Computed values

* Cd3HgSe2Te2 (Amm2, No. 38), antimony on the tellurium site, 1 in 8: HSE06 hybrid DFT (remark: doubtful: it includes the strain energy of another functional's geometry) energy of substitution 1.8 eV
* SnGe9Si2 (P-4m2, No. 115), indium on the tin site, 1 in 4: DFT (PBEsol) energy of substitution 0.2 eV
* La2Zn2AsSbO2 (P4mm), Cd substituting for Zn, 1 in 8: PET-OMAD-S (machine-learned potential) energy of substitution 0.2 eV
* ZrTa2Pt2Se10 (P3m1), Sb substituting for Pt (site 2 of 2), 1 in 6: HSE06+D3(BJ) (remark: doubtful: it includes the strain energy of another functional's geometry) energy of substitution 1.2 eV
* CaCr2HfO6 (R3, No. 146), nickel on the chromium site (site 1 of 2), 1 in 8: DFT (PBEsol) energy of substitution 3.0 eV
* La2PoH4 (R-3m), Sb substituting for Po, 1 in 4: r2SCAN meta-GGA energy of substitution 1.5 eV
* PtPd2Ni9 (P4/mmm, No. 123), silver on the platinum site, 1 in 4: PET-OMat-S (machine-learned potential) energy of substitution 1.1 eV
* Zr3NbN4 (R-3m), Mo substituting for Nb, 1 in 4: HSE06 hybrid DFT energy of substitution 1.7 eV
* Ca2TaIr4Ga3 (C222, No. 21), silicon on the gallium site (4-fold site), 1 in 9: vdW-DF2 energy of substitution -0.2 eV
* Sc2C (P-3m1, No. 164), lanthanum on the scandium site, 1 in 18: PET-OMat-S (machine-learned potential) energy of substitution 1.0 eV
* Ag2In2GeSe6 (Cc, No. 9), bismuth on the germanium site, 1 in 4: DFT-LDA (remark: doubtful: it includes the strain energy of another functional's geometry) energy of substitution 1.8 eV
* Ga5P2As2Sb (C2, No. 5), silicon on the gallium site (next to 2 As and 2 P), 1 in 15: HSE06 hybrid DFT (remark: doubtful: it includes the strain energy of another functional's geometry) energy of substitution 2.0 eV
* W2Si (I4/mcm, No. 140), gallium on the silicon site, 1 in 8: rSCAN (remark: doubtful: it includes the strain energy of another functional's geometry) energy of substitution 1.2 eV
* BaCaZn2Ga2 (P-3m1, No. 164), thallium on the gallium site, 1 in 8: DFT-LDA (remark: doubtful: it includes the strain energy of another functional's geometry) energy of substitution 0.3 eV
* WC-type MoC, lutetium on the molybdenum site, 1 in 18: r2SCAN meta-GGA energy of substitution 2.3 eV
* inverse perovskite Sc3InN, beryllium on the indium site, 1 in 8: PET-MAD-S 1.6 (machine-learned potential) energy of substitution 1.5 eV
* NbIr7 (Fm-3m, No. 225), silver on the iridium site (next to 12 Ir), 1 in 28: r2SCAN-L (remark: doubtful: it includes the strain energy of another functional's geometry) energy of substitution 1.0 eV
* wurtz-stannite Ag2CdSiS4, lead on the silver site, 1 in 8: DFT (PBEsol) energy of substitution 1.1 eV
* Mg12AuIn3 (P4/mmm, No. 123), cadmium on the indium site (site 1 of 2), 1 in 6: MACE-MPA-0 (machine-learned potential) energy of substitution 0.0 eV
* cubic CaSiO3 perovskite (Pm-3m), Ru substituting for Si, 1 in 7: r2SCAN+rVV10 energy of substitution 6.7 eV
* TiMoSi (P31m, No. 157), niobium on the titanium site, 1 in 9: MACE-MPA-0 (machine-learned potential) energy of substitution 0.3 eV
* Zn8S3Se3Te2 (P3m1), Bi substituting for Te (site 1 of 2), 1 in 6: r2SCAN meta-GGA energy of substitution 2.0 eV
* CdHgS2 (I-42d, No. 122), indium on the cadmium site, 1 in 8: PET-OMat-S (machine-learned potential) energy of substitution 0.0 eV
* Zr3Ir (C2, No. 5), cobalt on the iridium site, 1 in 8: r2SCAN+rVV10 (remark: doubtful: it includes the strain energy of another functional's geometry) energy of substitution 1.9 eV